Calculated properties

transition-state theory on r2SCAN+rVV10 predicts that one Al adatom on Al(111) with substitutional Ga at x = 0.25 in the first atomic layer (remark: not checked against measurements; the added element's arrangement is assumed; the prefactor is assumed, and may be tenfold off) has a rate per path of exchange with a surface atom (25 °C) of 43000 s⁻¹, a rate per path of exchange with a surface atom (100 °C) of 1.6e+06 s⁻¹, a rate per path of exchange with a surface atom (250 °C) of 1e+08 s⁻¹ and a rate per path of exchange with a surface atom (400 °C) of 1e+09 s⁻¹.
G0W0@ωB97X-D3(BJ)//ωB97X-D3(BJ) predicts that gaseous SeH(NHtBu) (name: (tert-butylamido)hydridoselenium) has a binding energy of occupied level 1 (counted from the highest, with levels of like energy grouped) of 8.9 eV, a binding energy of occupied level 2 (counted from the highest, with levels of like energy grouped) of 9.4 eV, a binding energy of occupied level 3 (counted from the highest, with levels of like energy grouped) of 11.5 eV, a binding energy of occupied level 4 (counted from the highest, with levels of like energy grouped) of 12.1 eV, a binding energy of occupied level 5 (counted from the highest, with levels of like energy grouped) of 12.5 eV and a binding energy of occupied level 6 (counted from the highest, with levels of like energy grouped) of 13.2 eV.
ωB97M-V/SMD//B3LYP-D4 predicts that the third intermediate in the aqueous cleavage of the Si-N bond of SiF3-N(SiH3)2 (a cluster model of silicon nitride) by water (2 further explicit waters, in pure water, associative path; at this point: adduct) has a Si-N Wiberg bond order (bond to the leaving group) of 0.73, an intrinsic atomic orbital charge on the central Si of 1.96 e, an intrinsic atomic orbital charge on the leaving N of -1.33 e and a Si-O Wiberg bond order (new bond) of 0.65.
rev-vdW-DF2 gives CH2CHCH adsorbed on a silicon-terminated NiSi2(111) slab precovered with 7.8 oxygen atoms per nm² (slab cell with a surface area of 1.15 nm²) (remark: the surface itself rearranges; the layer rearranges into a lower form than its reference; the layer has a lower arrangement that the search missed; the search may have missed a lower arrangement of the layer; may include a further rebuilding of the surface) a net Bader charge on the adsorbate of -1.92 e, a work function change on adsorption of -0.15 eV and a highest harmonic wavenumber of the adsorbate of 2983 cm-1.
r2SCAN predicts that a Ni interstitial in tetragonal Ti2CN (I4_1/amd, no. 141) (ordered alloy) (remark: not checked against measurements) has a solution energy (against bulk Ni) of 5.24 eV.
r2SCAN-D4//ωB97X-D3(BJ) predicts that gaseous CrCp(CO)(NO)⁺ (doublet, cation of: carbonyl(cyclopentadienyl)(nitrosyl)chromium) (remark: a ground state's spin is unsure) has an electronic energy of the sextet relative to the doublet of 0.82 eV.
PBEsol on HSE06 geometries predicts that a substitutional Li impurity at the Ga site neighboring a H interstitial in gallium nitride (GaN) (charge +1, spin 1, about Cs symmetry, nucleus: Ga with 4 N at 1.91 to 1.99 Å and 1 Li at 2.59 Å, 1.99 Å from the atom with the most spin, mean of 2 alike) (remark: the isotropic part lacks core polarization) has an isotropic ⁶⁹Ga hyperfine coupling a of -31.0 MHz and an axial ⁶⁹Ga hyperfine coupling b (A∥ = a + 2b) of 0.50 MHz.
rev-vdW-DF2 predicts that Ni_1 on clean RuO2(110) (remark: the same calculation in r2SCAN+rVV10 missed its lab check on metal adatoms; the program warned about an electronic state) has an adsorption energy from the free atom (negative if bound) of -3.371 eV.
RPBE//rev-vdW-DF2 gives dissociation of adsorbed AlH(CH3)2 into Al(CH3)2* and H* on Al-terminated Ni2Al3(10-11) (remark: this method puts whole depositions too far uphill) a reaction energy (each species adsorbed separately) of 0.13 eV.
RPBE predicts that an O vacancy near the interface of SiO2 on a Si0.75Ge0.25(001) layer strained to the Si lattice (5.7 Å into the amorphous SiO2 from interface 1, total charge 0, reaction: Si-Si + NH3 → Si-NH2 + H-Si) (remark: one path at one site in one model; an end point may not be fully relaxed; may include a change elsewhere in the stack; not checked against measurements) has a forward barrier of 1.84 eV, a reverse barrier of 2.06 eV and a reaction energy (final less initial state) of -0.22 eV.
RPBE//rev-vdW-DF2 predicts that the reaction Ru(C6H6)(chd)* → Ru(chd)* + C6H6* on Al-terminated RuAl(100) precovered with 14.9 Al per nm² (1.61 nm² cell, chd: 1,3-cyclohexadiene) (remark: the barrier may be too high, as the path starts above the reactants' lowest state; the layer is metastable; DFT didn't follow the whole path; the clean surface's value is doubtful) has an energy of the transition state less that on the clean surface, both relative to the gas of 0.06 eV.
r2SCAN predicts that a Ga atom (bonded to 5 O; to 4 O without the defect; 3.95 Å from the defect) at an O vacancy (charge +2; the missing O was bonded to 3 Ga; nearest metals Ga at 2.2 Å, Ga at 2.3 Å, Ga at 2.4 Å, Ga at 2.9 Å and Ga at 3.3 Å) in amorphous oxide of Ga and Zn in the atomic ratio 5:1 (remark: not checked against measurements; a learned potential made the glass; without the cell's charged background, about 0.2 eV higher per unit of positive charge; with the core hole its sign may differ) has an initial-state Ga 1s binding-energy shift (relative to its element's mean in the defect-free film) of 0.47 eV and an initial-state Ga 1s binding-energy shift (relative to the same atom without the defect) of 0.52 eV.